La3AlO (Cmcm, #63) by r2SCAN => calculated band gap 0.00 eV
Sc4SbTe3 (C2/m, #12), substitutional I impurity at the Te site (site 1 of 2), 1-in-18 replacement by MS-B86bl => density of states within about 0.4 eV of the Fermi level 0.671 states/eV per atom
HfRu2FeC (P2/m, #10), substitutional Zr impurity at the Hf site, 1-in-6 replacement by HSE06 => substitution energy 0.14 eV
MgGa2HfO6 (R3, #146) by DD-RSH-CAM => calculated widest gap near the Fermi level 6.750 eV, calculated gap between filled and empty levels 6.750 eV
monoclinic LaVO4, substitutional W impurity at the vanadium site, 1-in-4 replacement by r2SCAN => net spin moment of the cell 1 μB, largest spin moment on one atom 0.702 μB
α-BiSeO3Cl, neutral Se self-interstitial, 24 atoms per supercell, pure elements as reference by r2SCAN => defect formation energy 1.95 eV
ZnInAsSe (R3m), (11-20) surface, 16.7 Å film by r2SCAN => calculated smallest direct gap 1.212 eV
Bi4SeTe5 (P2/m, #10) by r2SCAN+D3(BJ) => median energy of the optical transitions 2.304 eV
U2N2Te (I4/mmm, #139), substitutional C impurity at the N site, 1-in-10 replacement by HSE06 => density of states within about 0.4 eV of the Fermi level 0.128 states/eV per atom, spin polarisation near the Fermi level 99.99 %, net spin moment of the cell 19 μB, largest spin moment on one atom 1.509 μB
YMoAs3 (P21/m) by LDA (remark: doubtful: it includes the strain energy of another functional's geometry) => energy of formation -0.15 eV per atom
TiP2O6F2 (P-3, #147), substitutional Sb impurity at the P site, 1-in-6 replacement by r2SCAN+D3(BJ) (remark: doubtful) => lattice constant c 6.500 Å
Ba3In2O4S2 (I4/mmm, #139) by r2SCAN => mean electron mass 0.24 electron masses
Pd7Au2 (P-31m, #162), neutral Pd on the Au site, 27-atom supercell by r2SCAN+SOC => density of states within about 0.4 eV of the Fermi level 1.434 states/eV per atom
Ba2IrO4 (I4/mmm), Rb substituting for Ba, 1 in 10 by PBEsol => substitution energy 2.78 eV
ThAu2In, (110)-oriented film, thickness of about 12 Å, with substitution of the outermost Au by Hg by BEEF-vdW (remark: doubtful) => density of states within about 0.2 eV of the Fermi level 0.576 states/eV per atom
CaPt4Ge2 (P4_2/mnm, #136), (001) slab, 5.9 Å thin film by HSE06 => work function 4.39 eV